{"compound": "Si", "space_group": "#194", "method": "AM05", "DOS near EF (about ±0.2 eV) [states/eV per atom]": 0.405}